DFT results

[harmonic transition-state theory on rev-vdW-DF2] reaction Rh(EtCp)(cod)* → Rh(cod)* + (EtCp)* on Rh(111) precovered with 10.2 H per nm², 1.57 nm² cell, cod: 1,5-cyclooctadiene (remark: this method missed its lab check on clean surfaces' barriers; the path may rise further; any barrier to entering the layer is left out; only an estimate, as no saddle converged; may be too fast, as any rise to the separated fragments isn't counted): log10 of the reaction probability per collision from the gas (300 °C, if the layer doesn't block it) = 0.0
[harmonic transition-state theory on RPBE//rev-vdW-DF2] Ru(acac)2(CO)2* → Ru(acac)(CO)2* + acac* step on Ru(10-15) with 4.1 CH3 per 100 Å² preadsorbed, 1.69 nm² cell, acac: acetylacetonate (remark: any barrier to entering the layer is left out; DFT didn't follow the whole path; may be too fast, as any rise to the separated fragments isn't counted): log10 of the reaction probability per collision from the gas (300 °C, if the layer doesn't block it) = -33.9
[harmonic transition-state theory on rev-vdW-DF2] (CH3)2NNH2* → CH3N(CH2)NH2* + H* on Ir(111) already carrying 7.8 × 10¹⁴ CO/cm², surface cell area 1.03 nm² (remark: this method missed its lab check on clean surfaces' barriers; the layer rearranges into a higher form than its reference, and a lower one may exist; any barrier to entering the layer is left out; may be too fast, as any rise to the separated fragments isn't counted): log10 of the reaction probability per collision from the gas (300 °C, if the layer doesn't block it) = -4.9
[harmonic transition-state theory on RPBE//rev-vdW-DF2] CH3CH2I* → C2H5* + I* on Mo(110) already carrying 4.5 × 10¹⁴ N(CH3)2/cm², surface cell area 1.12 nm² (remark: the layer rearranges into a higher form than its reference, and a lower one may exist; the barrier may be too low, as DFT didn't follow the whole path; any barrier to entering the layer is left out): log10 of the reaction probability per collision from the gas (300 °C, if the layer doesn't block it) = -9.2